[MACE-MPA-0+D3(BJ) (machine-learned potential)] BaCaBiPO6 (space group R3): G_Hill = 42.27 GPa, isotropic Young's modulus in the Voigt–Reuss–Hill (VRH) scheme = 113.4 GPa, elastic tensor component C11 = 202.4 GPa, elastic tensor component C12 = 97.78 GPa, elastic tensor component C13 = 64.47 GPa, elastic tensor component C33 = 215.4 GPa
[DFT (r2SCAN)] CaSn2Ge2 (space group C2/m): volume per atom = 26 A^3/atom
[AM05] VSSe (space group P3m1), lattice fixed to that of HfSSe: density of electronic states g(E) within roughly 0.4 eV on either side of the Fermi level = 0.699 states/eV per atom, spin polarization P close to the Fermi level = -0.12 %, maximum site-projected spin moment = 1.119 Bohr magnetons
[DD-r²SCANH] AlBiSbInO6 (space group R3), P = 2 GPa: theoretical band gap = 4.8 eV